First-principles data

formula, case, theory, remark, result
gaseous Sn(tBu)(NMe2), name: (tert-butyl)(dimethylamido)tin, B2GP-PLYP-D3(BJ)//ωB97X-D3(BJ), not checked against measurements, vertical ionization energy 7.36 eV; AIE 6.93 eV; vertical electron affinity 0.30 eV; adiabatic electron affinity EA_ad 0.58 eV; anion vertical electron detachment energy (VEDE) 1.11 eV
gaseous FeF(CO)4, name: tetracarbonylfluoroiron, r2SCAN-D4//ωB97X-D3(BJ), not checked against measurements, vertical ionization energy 8.58 eV; vertical electron affinity 1.72 eV